First-principles data

tetragonal Tb2O2Te(103) deposited on rhombohedral KErS2(10-14) was studied in r2SCAN+rVV10, where its work of separation equals 1.24 J/m², its shortest distance across equals 2.20 Å and its interface dipole equals 0.67 eV.
the interface between Hf2Au and GaAs(100) was studied in r²SCAN, where its interface energy equals 0.49 J/m².
V on Ge(110) was studied in r2SCAN with HSE06 band edges (remark: this method failed a lab check: a barrier's change between two contacts on one III–V crystal; this method failed a lab check: a barrier's change between two nitrides or other such compounds on Si or Ge), where its electron barrier equals 0.58 eV and its hole barrier equals 0.07 eV.
α-Ta(110) deposited on cubic TaC(100) was studied in r2SCAN+rVV10, where its work of separation equals 4.42 J/m², its shortest distance across equals 2.18 Å and its contact potential equals 1.36 eV.
a film of hexagonal BaAgSb(11-20) on orthorhombic RuAs2(101) was studied in r2SCAN+rVV10 with HSE06 band edges, where its valence offset (film less substrate) equals 0.63 eV and its conduction offset (film less substrate) equals -0.01 eV.
Within r2SCAN with HSE06 band edges, YRh5 on 6H-SiC(0001) (remark: this method failed its lab check) is found to have an electron barrier of 1.16 eV and a hole barrier of 1.75 eV.
Within HSE06, As in place of Si at the interface of C49-TiSi2(021) on Si(110) (1.19×10¹⁴ per cm²) (remark: an idealized interface; the same calculation in r2SCAN failed its lab check) is found to have an electron barrier of 0.42 eV and a hole barrier of 0.73 eV.
Within r²SCAN, rhenium in titanium at 750 K is found to have a free energy of segregation to grain boundaries of -0.754 eV, a segregation energy at the deepest site of -0.812 eV and a volume added per dissolved atom of -4.206 Å³.
trigonal ThCu2P2(0001) with a hexagonal V2AlC(0001) overlayer was studied in r2SCAN+rVV10 with HSE06 band edges (remark: this method failed a lab check: a barrier's change between two metals on one substrate), where its electron barrier equals 0.00 eV and its hole barrier equals 0.35 eV.
Within r2SCAN+rVV10 with HSE06 band edges, Pm-3m PrCd(100) on P42/nmc HfO2(001) (remark: this method failed a lab check: a barrier's change between two metals on one substrate; 4f levels left out) is found to have an electron barrier of 1.29 eV and a hole barrier of 5.01 eV.
Within r2SCAN with HSE06 band edges, a largely disordered AlZr gate electrode on Al2O3, with 4.5 interfacial O atoms per nm² (remark: a learned potential made the glass; doubtful) is found to have a hole barrier of 4.699 eV.
cubic C(110) with an α-Ta(110) overlayer was studied in r2SCAN+rVV10 with HSE06 band edges (remark: this method failed a lab check: a barrier's change between two metals on one substrate), where its electron barrier equals 4.35 eV and its hole barrier equals 0.96 eV. Experimentally, Ta on C (diamond) has a Schottky barrier for holes of 0.8 eV ((001) face, hydrogen-terminated surface, I-V).
rhombohedral AlF3(01-12) deposited on fcc Ni(100) was studied in r2SCAN+rVV10 (remark: an idealized interface; this method failed its lab check), where its inverse interface capacitance with frozen ions equals -1.2 m²/F and its added equivalent oxide thickness with frozen ions equals -0.4 Å.
the junction between SrSnO3 and KTaO3, pseudomorphic on SrSnO3(001) was studied in a dielectric-dependent hybrid with spin–orbit coupling, where its hole barrier from the first layer into the second equals -0.499 eV, its theoretical first layer's gap equals 4.281 eV and its theoretical second layer's gap equals 3.658 eV.
monoclinic TaS3(10-1) deposited on tetragonal MgF2(110) was studied in r2SCAN+rVV10 (remark: this method failed a lab check: work of separation), where its work of separation equals 0.22 J/m².
the interface between Ag and AlSb(001) was studied in r2SCAN with HSE06 band edges (remark: this method failed a lab check: a barrier's change between two contacts on one III–V crystal; this method failed a lab check: a barrier's change between two nitrides or other such compounds on Si or Ge), where its electron barrier equals 1.00 eV and its hole barrier equals 0.58 eV.
rhombohedral AgScO2(0001) with a H-phase Ti2AlN(0001) overlayer was studied in r2SCAN+rVV10 with HSE06 band edges (remark: this method failed a lab check: a barrier's change between two metals on one substrate), where its electron barrier equals 2.72 eV and its hole barrier equals 0.80 eV.
Te in place of As at the interface of In0.25Ga0.75As on GaAs(001) (1.56×10¹⁴ per cm²) was studied in r²SCAN, where its segregation energy (from the interior of GaAs) equals -0.08 eV, its segregation energy (from the interior of In0.25Ga0.75As) equals 0.06 eV and its partition energy (inside In0.25Ga0.75As less inside GaAs) equals -0.14 eV.
Within r2SCAN with HSE06 band edges, the interface between PtGe and 3C-SiC(100) (remark: this method failed its lab check) is found to have an electron barrier of 0.75 eV and a hole barrier of 1.47 eV.
A15 Nb3Au(100) deposited on triclinic HfZrO4(001) [baddeleyite (001)] was studied in r2SCAN+rVV10, where its shortest distance across equals 2.17 Å and its interface dipole equals -0.07 eV.
Within r2SCAN+rVV10, the Ir(001)/diamond-type C(001) interface is found to have a spacing of 1.85 Å.
ε-GaSe(0001) deposited on high-temperature hexagonal BaAl2O4(0001) was studied in r2SCAN+rVV10, where its work of separation equals 0.33 J/m², its shortest distance across equals 2.89 Å and its interface dipole equals -0.45 eV.
Within r2SCAN+rVV10 with HSE06 band edges, a film of trigonal Si3N4(10-10) on cubic InSb(110) is found to have a valence offset (film less substrate) of -1.79 eV and a conduction offset (film less substrate) of 4.26 eV.
Within HSE06, Te replacing As or P at the interface of In0.5Al0.5As grown on InP(001) (areal density 1.43 × 10¹⁴ cm⁻²) is found to have an energy relative to the main interface site (in place of P, in the interior of InP) of 0.01 eV, an energy relative to the main interface site (in place of P, in the fourth atomic layer of InP) of 0.00 eV, an energy relative to the main interface site (in place of P, in the second atomic layer of InP) of 0.00 eV and an energy relative to the main interface site (in place of As, in the interior of In0.5Al0.5As) of 0.08 eV.
the Ni(001)/Sc2Si2O7(110) interface was studied in r2SCAN+rVV10 with HSE06 band edges, where its electron barrier equals 1.93 eV.
Within r2SCAN+rVV10, cubic Ir(111) deposited on tetragonal CuBSe2(103) is found to have a shortest distance across of 2.07 Å and an interface dipole of 0.04 eV.
the interface between Ni3B and ZnS(110) was studied in r²SCAN, where its interface energy equals 1.45 J/m².
cubic Laves phase PrMg2(100) deposited on monoclinic GaTe(20-1) was studied in r2SCAN+rVV10 (remark: this method failed a lab check: work of separation), where its work of separation equals 1.16 J/m².
Within r2SCAN with dielectric-dependent hybrid r2SCAN band edges, the interface between epitaxial BaO and Si(100), with 0 added O atoms (remark: this method failed its lab check) is found to have a hole barrier of 2.75 eV and a photoemission threshold of 1.39 eV.
the interface between WB2 and 4H-SiC(000-1) was studied in r2SCAN with HSE06 band edges (remark: this method failed its lab check), where its electron barrier equals 0.48 eV and its hole barrier equals 2.66 eV.
amorphous Ta0.8Nb0.2O2.5 on GaN was studied in r2SCAN with hybrid band edges (remark: a learned potential made the glass), where its hole barrier equals 1.228 eV.
Within r2SCAN+rVV10, CuZn(110) on ZnTiO3(0001) (ilmenite structure) (remark: this method failed a lab check: a work of adhesion's change between two substrates) is found to have a work of separation of 1.02 J/m², a work of adhesion (at most twice the metal's surface energy) of 1.02 J/m² and a contact angle of 112 degrees.